bare GaN(10-10), surface Ga atom (bonded to 3 N, and to Cl of the adsorbate; level with the adsorbate-free surface's top heavy atom) beside reacted MoO2Cl2 (split into ClMoO2 (on Ga and N) and Cl (on Ga)), coverage 1.01 per nm² by PBEsol ΔSCF on r2SCAN+rVV10 geometries (remark: its lab check passed, but had no case like this; other products may be lower) -> ΔBE(Ga 2p3/2) vs. the substrate peak 0.86 eV
amorphous InGaZnO₄ bearing 6.9 OH groups per square nanometer, surface Ga atom (bonded to 5 O; 1.8 Å below the surface's top heavy atom) by PBEsol ΔSCF on r2SCAN+rVV10 geometries (remark: its lab check passed, but had no case like this; one small patch, and a learned potential made the glass; the surface is metastable, as it has a lower form) -> ΔBE(Ga 2p3/2) vs. the substrate peak 0.55 eV